6-layer stack of BN in Ab Bc Ab Bc Ca Ab stacking, stacking listed bottom to top, anions in uppercase / rev-vdW-DF2 (remark: not checked against measurements) / valence-band maximum (VBM) vs. vacuum above the slab: -5.621 eV / CBM vs. vacuum (top surface): -1.599 eV
bilayer of ZrSSe (S-Zr-Se from the bottom) on ZrSSe (Se-Zr-S from the bottom) in AcB AcB stacking, stacking listed bottom to top, anions in uppercase / optB86b-vdW (remark: not checked against measurements; sensitive to the choice of valence shells) / relative energy with respect to AcB CbA stacking: -26.93 meV per unit cell / vertical separation between the closest atomic planes of neighboring layers: 2.930 Å
Ru (ruthenium metal) (P6_3/mmc), free-standing 1.17 nm thick (10-10) film, 10 atomic layers thick, both surfaces Ru-terminated and cut 0.78 Å above the subsurface layer, top surface covered by an ordered H overlayer of 8.7 atoms nm⁻² / PBEsol on rescaled r²SCAN geometries (remark: this method missed its lab check on elements' work functions) / work function Φ averaged over both faces: 5.08 eV
RuTi intermetallic (Pm-3m), calcium replacing ruthenium, chemical potentials bounded by the elemental phases or spontaneous vacancy formation, competing compounds not considered / r2SCAN meta-GGA (remark: not checked against measurements; may not be converged with the cell's size) / defect formation energy of dissolved Ca, Ru-rich chemical potentials, bulk Ca reference: 4.98 eV / defect formation energy of dissolved Ca, Ti-rich chemical potentials, bulk Ca reference: 3.28 eV
addition channel of the gas-phase VOCl3 + BCl3 reaction leading to V(BCl2O)Cl4 / ωB97X-D3(BJ) / relative entropy ΔS of the singlet TS in step 1 of 2 at 298 K and 1 bar (separated reactants as zero): -182.1 J/(mol K) / ZPE contribution to ΔH‡ referenced to infinitely separated reactants (singlet channel, step 1 of 2): 3.7 kJ/mol
bare molybdenum (110) substrate, band of the symmetric Mo-Si stretch of SiH bonded to three Mo (2 modes per cell) at the reacting site after the step Si2H6 → SiH3* + SiH3*, computational cell 1.1 nm² in area / rev-vdW-DF2 (remark: the product may have lower forms) / mean length of the bonds involved in the stretch: 2.533 Å
theta-aluminum oxide, Zr_i diffusion, path: the lowest for long-range travel along one line, charge +2 / r2SCAN meta-GGA (remark: a rival form or path lies close; a doubtful electronic state; not checked against measurements) / diffusion barrier at -1.5% volume change under isotropic (hydrostatic) strain: 1.707 eV / diffusion barrier at +1.5% volume change under isotropic (hydrostatic) strain: 1.780 eV / migration energy at -2% biaxial strain in the (001) plane: 1.276 eV / migration energy at +2% biaxial strain in the (001) plane: 2.077 eV / Em under [100] uniaxial stress at -1% strain: 1.711 eV / Em under [100] uniaxial stress at +1% strain: 1.767 eV
diamond(100)-(2×1), with one H on each dimer atom, after replacing 11.9 H per nm² by Br, removal of one surface atom as CBr2(g), 1.01 nm² cell / RPBE//r²SCAN+rVV10 (remark: not checked against measurements; a rebuilt layer, which a real surface needn't reach; an upper bound) / energy cost of removal at the easiest site found, with any ligands abstracted from the surface: 3.71 eV
bare w-ZnO(10-10), C atom (in C4H12NSi; bonded to 3 H and C; one of 2 alike) of the adsorbed product of the step SiH2(NEt2)2 → SiH2(NEt2)* + NEt2*, at a coverage of 0.75/nm² / PBEsol ΔSCF on r²SCAN+rVV10 geometries (remark: its lab check passed, but had no case like this; the product may have lower forms) / EB(C 1s) (adsorbate-free surface E_vac = 0, calibrated to one experimental line): 290.29 eV
tetragonal (P42/nmc) HfO2 with Tm on 6.25% of the cation sites and compensating vacancies on 1.56% of the O sites, stress-free, one quasi-random Hf30Tm2O63 cell / HSE06 hybrid DFT (remark: the same calculation in r2SCAN+rVV10 missed its lab check; the tetragonal cell is distorted, and is tetragonal only on average; linear only in small fields; functionals disagree widely) / orientationally averaged static dielectric constant, clamped cell: 35.9 / lowest principal static dielectric constant at constant strain: 20.4 / middle principal static relative permittivity at fixed strain: 37.8 / ε_max^S (static, largest principal value): 49.7
InGaZnO4 in the amorphous state, O atom (bonded to 1 In, 2 Ga and 1 Zn; 3.25 Å from the defect) at interstitial H (charge -1; as H on metal; nearest metals In at 1.8 Å, In at 2.2 Å, Zn at 2.4 Å, Ga at 3.1 Å and Ga at 3.3 Å) / HSE06 on r²SCAN geometries (remark: such values missed their lab check; a learned potential made the glass; usually not the lowest form at this charge; includes a lasting rearrangement of the glass) / C_Q (e²qQ/h) of ¹⁷O: -2.19 MHz
amorphous In-Ga-Zn oxide (In:Ga:Zn = 2:1:2), O atom (of a hydroxyl; neighbours In at 2.10 Å (which has 5 O), In at 2.20 Å (6 O); H at 1.008 Å; 1.01 Å from the defect) at interstitial H (charge +1; as a hydroxyl; nearest metals Zn at 2.5 Å, In at 2.6 Å, In at 2.7 Å, Zn at 2.9 Å and In at 3.1 Å) / HSE06 ΔSCF on r²SCAN geometries (remark: a learned potential made the glass; without the cell's charged background, about 0.2 eV higher per unit of positive charge) / core-electron binding energy shift ΔCEBE of O 1s from the O mean in the defect-free film: 1.00 eV
amorphous multicomponent oxide with In, Ga and Zn cations in a mole ratio of 5:1:6, Ga atom (bonded to 5 O at 1.82 to 2.16 Å), defect-free, melt-quenched sample 6 / r2SCAN meta-GGA (remark: such values missed their lab check; a learned potential made the glass) / ⁷¹Ga quadrupolar coupling constant C_Q: 16.7 MHz / asymmetry parameter η of the electric field gradient tensor: 0.79
ordered In0.5Al0.5P (P-4m2), silver replacing aluminum, dopant-favourable growth limit, (Δμ_Ag, Δμ_Al) = (0, -1.42) eV with respect to the elements / r²SCAN with HSE06 band edges (remark: not checked against measurements) / E_form at the VBM (q = +2): 2.34 eV / E_form at the VBM (q = 0): 2.06 eV / E_form at the VBM (q = -2): 3.79 eV
α-cristobalite SiO2(101) with 4.9 single silanols per nm², reaction O-GaMe2* + Me2NNH2 → O-GaMe(NHNMe2)* + CH4 (co-reactant's ligand exchange; following O-H* + GaMe3 → O-GaMe2* + CH4; the grafted Ga is bonded to one O and one OH of the surface), 1.63 nm² cell / HSE06-D3(BJ)//r²SCAN+rVV10 (remark: not checked against measurements; includes a rearrangement of the surface) / reactant adsorption energy (negative if bound): -1.31 eV
amorphous indium-gallium oxide (1:5 In:Ga), Ga atom (with a share of the trapped electrons; neighbours O at 1.96, 1.97, 2.00 and 2.05 Å; nearest metal Ga at 2.50 Å; 1.79 Å from the defect) at an O vacancy (charge 0; the missing O was bonded to 3 Ga; nearest metals Ga at 1.4 Å, Ga at 1.8 Å, Ga at 2.2 Å, Ga at 3.4 Å and Ga at 3.4 Å) / HSE06 on r²SCAN geometries (remark: such values missed their lab check; a learned potential made the glass; the sign means little, as η is near 1) / ⁷¹Ga quadrupolar coupling constant C_Q: 11.7 MHz / asymmetry parameter η of the electric field gradient tensor: 0.83
a Si dangling bond (backed by three C) near the interface of SiO2 on 4H-SiC(11-20), 0.8 Å into the 4H-SiC from interface 2, total charge 0, reaction: Si• + H2 → Si-H + H / RPBE (remark: one path at one site in one model; the same calculation in HSE06 missed its lab check) / total-energy change from separated reactants to separated products: 1.16 eV
pristine NiSi(010) in the Pnma setting with b as the smallest lattice parameter, C atom (bonded to 3 H and N; one of 6 alike) of intact adsorbed HfCp(NMe2)3, at a coverage of 0.44/nm² / r²SCAN ΔSCF on r²SCAN+rVV10 geometries (remark: not checked against measurements; the thin slab distorts; the surface is metastable, as it has a lower form) / chemical shift ΔEb of the C 1s core level, vacuum-referenced by adding the adsorbate-free surface's work function, relative to C bound to 3 H and N in an isolated HfCp(NMe2)3 molecule: -0.24 eV / initial-state part of the C 1s shift (relative to C bonded to 3 H and N in gaseous HfCp(NMe2)3, after adding the adsorbate-free surface's work function): 1.61 eV / final-state (screening) part of the C 1s shift (relative to C bonded to 3 H and N in gaseous HfCp(NMe2)3, after adding the adsorbate-free surface's work function): -1.85 eV
Cl loss from adsorbed SiH3Cl to give SiH3* and Cl* on the Co/Si termination of CoSi(100) in the presence of preadsorbed Si (13.7 atoms nm⁻²), slab area 1.17 × 10⁻¹⁴ cm² per cell / harmonic transition-state theory on optB88-vdW//rev-vdW-DF2 (remark: the same calculation in rev-vdW-DF2 missed its lab check on clean surfaces' barriers) / lg(k_fwd/s⁻¹) at 200 °C: 4.4 / lg(k_fwd/s⁻¹) at 300 °C: 5.6 / lg(k_fwd/s⁻¹) at 400 °C: 6.5 / log10 of the backward rate constant in site⁻¹ s⁻¹ at 300 °C and unit coverages: -3.9 / log10 of the fraction of gas-phase collisions with the surface that lead to reaction at 300 °C: -5.8
amorphous gallium-zinc oxide (2:1 Ga:Zn), Zn atom (neighbours O at 1.98, 2.00 and 2.01 Å; H at 1.63 Å; nearest metal Ga at 2.77 Å; 1.63 Å from the defect) at interstitial H (charge -1; as H on metal; nearest metals Zn at 1.6 Å, Ga at 1.8 Å, Ga at 2.9 Å, Zn at 3.1 Å and Zn at 3.2 Å) / r2SCAN meta-GGA (remark: such values missed their lab check; a learned potential made the glass; usually not the lowest form at this charge) / ⁶⁷Zn quadrupolar coupling constant C_Q: 17.9 MHz / asymmetry parameter η of the electric field gradient tensor: 0.75
amorphous multicomponent oxide with In, Ga and Zn cations in a mole ratio of 3:2:1, O atom (bonded to 3 In at 2.07 to 2.15 Å), defect-free, melt-quenched sample 3 / HSE06 on r²SCAN geometries (remark: such values missed their lab check; a learned potential made the glass) / C_Q (e²qQ/h) of ¹⁷O: 4.46 MHz
amorphous In-Zn oxide (In:Zn = 1:1), Zn atom (neighbours O at 1.95, 1.96, 2.05 and 2.18 Å; H at 1.83 Å; nearest metal Zn at 2.76 Å; 1.83 Å from the defect) at an O vacancy with one H 4.6 Å away (charge -1; as H on metal; the missing O was bonded to 3 In and 1 Zn; the metals nearest to the vacant site are In at 1.7 Å, In at 2.3 Å, In at 2.5 Å, In at 2.5 Å and Zn at 3.5 Å) / HSE06 on r²SCAN geometries (remark: such values missed their lab check; a learned potential made the glass; it may ionize in a larger cell; metals trap two of the electrons, and in HSE06 such forms are almost never as stable as charge +1) / ⁶⁷Zn quadrupolar coupling constant C_Q: -11.5 MHz / asymmetry parameter η of the electric field gradient tensor: 0.80
Ir_i in amorphous La2Si2O7, net charge +2, mean of per-cell minimum-energy sites / r2SCAN meta-GGA (remark: this method missed its lab check; a learned potential made the glass) / distance from Ir to its nearest neighbor: 1.94 Å
near-interface Ga_Si in an a-SiO2/a-InGaZnO4 stack, within a-SiO2, 0.3 Å beyond interface 2, first shell of 4 O / r2SCAN meta-GGA (remark: one site in one model; the same calculation in HSE06 missed its lab check) / defect level (0/-1) above EV of a-InGaZnO4: 0.09 eV